Computed values

UCd2P2O10 (C2/m, No. 12) / r2SCAN / mean atomic volume: 14 Å3/atom
Hf5Mo4 (P-3m1, No. 164) / r2SCAN / E_f: 0.0 eV per atom
CdZn5O6 (P3m1, No. 156) / HSE06 / calculated band gap: 1.7 eV
magnesium manganite (Cmcm, No. 63) / PBEsol / net spin moment: 1.0 Bohr magnetons per atom; vs experiment: MgMn2O4 (phase not stated): saturation moment per atom 0.029 μB (4.2 K, approximate)
WSi (P4/nmm, No. 129) / PBEsol / elastic stiffness coefficient c13: 176.4 GPa / elastic stiffness coefficient c33: 442.2 GPa / elastic stiffness coefficient c44: 218.4 GPa / Poisson's ratio νH in the Hill approximation: 0.226 / aggregate compressional wave velocity VP: 6.194 km/s / transverse elastic wave velocity in the polycrystal: 3.686 km/s
In2Ga2PAs3 (F-43m) / HSE06 / density: 5.189 g cm⁻³ / mean nearest-neighbour (NN) spacing: 2.490 angstrom / a-axis lattice constant: 11.70 angstrom
BiCuO2 (R-3m, No. 166) / HSE06 / electron band mass: 0.43 m_e
ordered Cu2Cd0.5Hg0.5Cl4 (Amm2, No. 38), on the lattice of Cu4CdHgBr8 / ωB97X / calculated band gap: 6.8 eV